Within r²SCAN, Cu2 Mg1 Se4 Si1 [#31] is found to have a DOS effective mass m_d* of the conduction band of 0.18 m_e, an effective conduction band density of states (300 K) of 1.9e+18 cm⁻³, a CB1–CB2 separation of 0.55 eV, an effective mass (holes) of 0.91 m_e, a density of states effective mass of holes of 1.2 m_e and an effective density of states at the valence band edge at 300 K of 3.4e+19 cm⁻³. Within r2SCAN+rVV10, Cm₂SBr₄ [#15] is found to have a DOS effective mass m_d* of the conduction band of 31 m_e, an effective conduction band density of states (300 K) of 4.4e+21 cm⁻³, an energy offset of the next same-spin conduction band of 0.00 eV, an effective mass (holes) of 1.3 m_e, a density of states effective mass of holes of 2.1 m_e and an effective density of states at the valence band edge at 300 K of 7.8e+19 cm⁻³. Within r²SCAN, the potassium magnesium neptunium oxide K₄MgNp₃O₁₂ [#229] is found to have a DOS effective mass m_d* of the conduction band of 5.0 m_e, an effective conduction band density of states (300 K) of 2.8e+20 cm⁻³, an energy offset of the next same-spin conduction band of 0.00 eV and an energy offset ΔE to the next same-spin valence band of 0.00 eV. C₁₅H₁₈O₂S [#4] was studied in r2SCAN+rVV10, where its DOS effective mass m_d* of the conduction band equals 2.8 m_e, its effective conduction band density of states (300 K) equals 1.2e+20 cm⁻³, its CB1–CB2 separation equals 0.00 eV, its effective mass (holes) equals 6.0 m_e, its density of states effective mass of holes equals 4.4 m_e and its effective density of states at the valence band edge at 300 K equals 2.3e+20 cm⁻³. Cs5AuP2 [P63/mmc] was studied in r2SCAN+rVV10, where its DOS effective mass m_d* of the conduction band equals 0.41 m_e, its effective conduction band density of states (300 K) equals 6.7e+18 cm⁻³, its CB1–CB2 separation equals 0.39 eV, its effective mass (holes) equals 1.2 m_e, its density of states effective mass of holes equals 2.4 m_e and its effective density of states at the valence band edge at 300 K equals 9.3e+19 cm⁻³. Na3 Np1 Sb2 Se6 [#12] was studied in r2SCAN+rVV10, where its DOS effective mass m_d* of the conduction band equals 1.6 m_e, its effective conduction band density of states (300 K) equals 5e+19 cm⁻³, its energy offset of the next same-spin conduction band equals 0.25 eV, its effective mass (holes) equals 11 m_e, its density of states effective mass of holes equals 7.6 m_e and its effective density of states at the valence band edge at 300 K equals 5.3e+20 cm⁻³. B6 C1 Li1 [#38] was studied in r²SCAN, where its DOS effective mass m_d* of the conduction band equals 0.34 m_e, its effective conduction band density of states (300 K) equals 5e+18 cm⁻³, its CB1–CB2 separation equals 2.42 eV, its effective mass (holes) equals 0.54 m_e, its density of states effective mass of holes equals 0.76 m_e and its effective density of states at the valence band edge at 300 K equals 1.7e+19 cm⁻³. Within r²SCAN, BaGd2O4 [Fd-3m] is found to have a DOS effective mass m_d* of the conduction band of 0.48 m_e, an effective conduction band density of states (300 K) of 8.2e+18 cm⁻³, an energy offset of the next same-spin conduction band of 0.47 eV, an effective mass (holes) of 1.4 m_e, a density of states effective mass of holes of 1.5 m_e and an effective density of states at the valence band edge at 300 K of 4.6e+19 cm⁻³. ErHP4O12 [P21/c] was studied in r²SCAN, where its DOS effective mass m_d* of the conduction band equals 0.54 m_e, its effective conduction band density of states (300 K) equals 1e+19 cm⁻³, its CB1–CB2 separation equals 0.83 eV, its effective mass (holes) equals 48 m_e, its density of states effective mass of holes equals 20 m_e and its effective density of states at the valence band edge at 300 K equals 2.3e+21 cm⁻³. Within r²SCAN, K2Na2Sb2F10·3H2O [Cmcm] is found to have a DOS effective mass m_d* of the conduction band of 2.2 m_e, an effective conduction band density of states (300 K) of 8.4e+19 cm⁻³, a CB1–CB2 separation of 0.00 eV, an effective mass (holes) of 9.0 m_e, a density of states effective mass of holes of 11 m_e and an effective density of states at the valence band edge at 300 K of 9.7e+20 cm⁻³. F2 Fe2 O1 S2 Sr2 [#139] was studied in r²SCAN, where its DOS effective mass m_d* of the conduction band equals 11 m_e, its effective conduction band density of states (300 K) equals 8.9e+20 cm⁻³, its energy offset of the next same-spin conduction band equals 0.58 eV, its effective mass (holes) equals 5.2 m_e, its density of states effective mass of holes equals 6.4 m_e and its effective density of states at the valence band edge at 300 K equals 4e+20 cm⁻³. Ag2OsCl6 [R-3] was studied in r2SCAN+rVV10, where its DOS effective mass m_d* of the conduction band equals 2.3 m_e, its effective conduction band density of states (300 K) equals 9e+19 cm⁻³, its energy offset of the next same-spin conduction band equals 0.05 eV, its effective mass (holes) equals 2.7 m_e, its density of states effective mass of holes equals 4.7 m_e and its effective density of states at the valence band edge at 300 K equals 2.5e+20 cm⁻³. RbBiCu2F8 [I422] was studied in r²SCAN, where its DOS effective mass m_d* of the conduction band equals 9.9 m_e, its effective conduction band density of states (300 K) equals 7.8e+20 cm⁻³, its energy offset of the next same-spin conduction band equals 0.00 eV, its effective mass (holes) equals 7.2 m_e, its density of states effective mass of holes equals 9.2 m_e and its effective density of states at the valence band edge at 300 K equals 7e+20 cm⁻³. TaOBrCl2 [C2/m] was studied in r2SCAN+rVV10, where its DOS effective mass m_d* of the conduction band equals 3.2 m_e, its effective conduction band density of states (300 K) equals 1.5e+20 cm⁻³, its CB1–CB2 separation equals 0.00 eV, its effective mass (holes) equals 6.9 m_e, its density of states effective mass of holes equals 10 m_e and its effective density of states at the valence band edge at 300 K equals 8.3e+20 cm⁻³. Within r²SCAN, B4 Ba1 Bi2 O10 [#14] is found to have a DOS effective mass m_d* of the conduction band of 2.5 m_e, an effective conduction band density of states (300 K) of 1e+20 cm⁻³, a CB1–CB2 separation of 0.04 eV, an effective mass (holes) of 3.8 m_e, a density of states effective mass of holes of 7.2 m_e and an effective density of states at the valence band edge at 300 K of 4.8e+20 cm⁻³. the strontium hafnium tin oxide Sr₂HfSnO₆ [#225] was studied in r²SCAN, where its DOS effective mass m_d* of the conduction band equals 0.36 m_e, its effective conduction band density of states (300 K) equals 5.5e+18 cm⁻³, its CB1–CB2 separation equals 0.80 eV, its effective mass (holes) equals 2.0 m_e, its density of states effective mass of holes equals 5.7 m_e and its effective density of states at the valence band edge at 300 K equals 3.4e+20 cm⁻³. the potassium bismuth zinc oxide KBiZn₄O₇ [#186] was studied in r²SCAN, where its DOS effective mass m_d* of the conduction band equals 0.11 m_e, its effective conduction band density of states (300 K) equals 8.9e+17 cm⁻³, its CB1–CB2 separation equals 1.28 eV, its effective mass (holes) equals 3.0 m_e, its density of states effective mass of holes equals 9.0 m_e and its effective density of states at the valence band edge at 300 K equals 6.7e+20 cm⁻³. Ca2 Cl1 Mn1 O3 [#129] was studied in r2SCAN+U+rVV10, where its DOS effective mass m_d* of the conduction band equals 2.7 m_e, its effective conduction band density of states (300 K) equals 1.1e+20 cm⁻³, its energy offset of the next same-spin conduction band equals 0.00 eV, its effective mass (holes) equals 8.5 m_e, its density of states effective mass of holes equals 9.3 m_e and its effective density of states at the valence band edge at 300 K equals 7.1e+20 cm⁻³. Within r2SCAN+rVV10, the lithium lanthanum cerium selenide Li₂LaCeSe₄ [#10] is found to have a DOS effective mass m_d* of the conduction band of 0.74 m_e, an effective conduction band density of states (300 K) of 1.6e+19 cm⁻³, an energy offset of the next same-spin conduction band of 0.01 eV, an E_CBM(opposite spin) − E_CBM of 0.11 eV, a density of states effective mass of holes of 16 m_e and an effective density of states at the valence band edge at 300 K of 1.6e+21 cm⁻³. Cs2Sr2(CO3)3 [I213] was studied in r²SCAN, where its DOS effective mass m_d* of the conduction band equals 2.7 m_e, its effective conduction band density of states (300 K) equals 1.1e+20 cm⁻³, its CB1–CB2 separation equals 0.00 eV, its effective mass (holes) equals 10 m_e, its density of states effective mass of holes equals 12 m_e and its effective density of states at the valence band edge at 300 K equals 1e+21 cm⁻³. the sodium gallium chloride NaGaCl₄ [#19] was studied in r2SCAN+rVV10, where its DOS effective mass m_d* of the conduction band equals 0.56 m_e, its effective conduction band density of states (300 K) equals 1.1e+19 cm⁻³, its CB1–CB2 separation equals 0.52 eV, its effective mass (holes) equals 9.5 m_e, its density of states effective mass of holes equals 9.3 m_e and its effective density of states at the valence band edge at 300 K equals 7.2e+20 cm⁻³. Within r²SCAN, intermetallic YNbRh₂Bi₂ [#31] is found to have a DOS effective mass m_d* of the conduction band of 1.6 m_e, an effective conduction band density of states (300 K) of 5.1e+19 cm⁻³, a CB1–CB2 separation of 0.00 eV, an effective mass (holes) of 0.65 m_e, a density of states effective mass of holes of 1.1 m_e and an effective density of states at the valence band edge at 300 K of 2.8e+19 cm⁻³. Within r2SCAN+rVV10, Al1 Cd1 In1 Se3 Te1 [#1] is found to have a DOS effective mass m_d* of the conduction band of 0.18 m_e, an effective conduction band density of states (300 K) of 2e+18 cm⁻³, a CB1–CB2 separation of 0.92 eV, an effective mass (holes) of 0.52 m_e, a density of states effective mass of holes of 0.92 m_e and an effective density of states at the valence band edge at 300 K of 2.2e+19 cm⁻³. the rubidium uranium molybdenum oxide Rb₆U₂Mo₄O₂₁ [#2] was studied in r²SCAN, where its DOS effective mass m_d* of the conduction band equals 35 m_e, its effective conduction band density of states (300 K) equals 5.3e+21 cm⁻³, its CB1–CB2 separation equals 0.00 eV, its density of states effective mass of holes equals 19 m_e, its effective density of states at the valence band edge at 300 K equals 2e+21 cm⁻³ and its energy separation between the two highest valence bands equals 0.01 eV. the cesium platinum uranium selenide Cs₂Pt₃USe₆ [#69] was studied in r2SCAN+rVV10, where its DOS effective mass m_d* of the conduction band equals 2.2 m_e, its effective conduction band density of states (300 K) equals 8e+19 cm⁻³, its energy offset of the next same-spin conduction band equals 0.06 eV, its E_CBM(opposite spin) − E_CBM equals 0.62 eV, its effective mass (holes) equals 4.1 m_e and its density of states effective mass of holes equals 2.1 m_e. Cs3KAu2H6 [P-3m1] was studied in r2SCAN+rVV10, where its DOS effective mass m_d* of the conduction band equals 2.2 m_e, its effective conduction band density of states (300 K) equals 8e+19 cm⁻³, its CB1–CB2 separation equals 0.26 eV, its effective mass (holes) equals 0.94 m_e, its density of states effective mass of holes equals 1.4 m_e and its effective density of states at the valence band edge at 300 K equals 4.2e+19 cm⁻³. Within r2SCAN+U, the strontium manganese oxide Sr₁₃Mn₈O₃₀ [#2] is found to have a DOS effective mass m_d* of the conduction band of 5.1 m_e, an effective conduction band density of states (300 K) of 2.9e+20 cm⁻³, an energy offset of the next same-spin conduction band of 1.92 eV, an E_CBM(opposite spin) − E_CBM of 0.20 eV, an effective mass (holes) of 16 m_e and a density of states effective mass of holes of 11 m_e. Within r²SCAN, Ge1 In2 Mg1 N4 [#121] is found to have a DOS effective mass m_d* of the conduction band of 0.15 m_e, an effective conduction band density of states (300 K) of 1.4e+18 cm⁻³, a CB1–CB2 separation of 2.67 eV, an effective mass (holes) of 1.2 m_e, a density of states effective mass of holes of 2.1 m_e and an effective density of states at the valence band edge at 300 K of 7.7e+19 cm⁻³. Within r²SCAN, Al1 Cs1 O8 Se2 [#147] is found to have a DOS effective mass m_d* of the conduction band of 0.65 m_e, an effective conduction band density of states (300 K) of 1.3e+19 cm⁻³, a CB1–CB2 separation of 0.83 eV, an effective mass (holes) of 4.7 m_e, a density of states effective mass of holes of 6.6 m_e and an effective density of states at the valence band edge at 300 K of 4.2e+20 cm⁻³. Within r2SCAN+rVV10, intermetallic CsRbBi [#160] is found to have a DOS effective mass m_d* of the conduction band of 0.35 m_e, an effective conduction band density of states (300 K) of 5.1e+18 cm⁻³, a CB1–CB2 separation of 1.54 eV, an effective mass (holes) of 2.7 m_e, a density of states effective mass of holes of 9.5 m_e and an effective density of states at the valence band edge at 300 K of 7.3e+20 cm⁻³. F1 K2 Nb1 O3 [#107] was studied in r²SCAN, where its DOS effective mass m_d* of the conduction band equals 1.5 m_e, its effective conduction band density of states (300 K) equals 4.8e+19 cm⁻³, its CB1–CB2 separation equals 1.71 eV, its effective mass (holes) equals 1.7 m_e, its density of states effective mass of holes equals 3.6 m_e and its effective density of states at the valence band edge at 300 K equals 1.7e+20 cm⁻³. the cesium copper plutonium sulfide CsCuPuS₃ [#63] was studied in r2SCAN+rVV10, where its DOS effective mass m_d* of the conduction band equals 6.4 m_e, its effective conduction band density of states (300 K) equals 4.1e+20 cm⁻³, its energy offset of the next same-spin conduction band equals 0.00 eV, its E_CBM(opposite spin) − E_CBM equals 1.32 eV, its effective mass (holes) equals 2.4 m_e and its density of states effective mass of holes equals 2.5 m_e.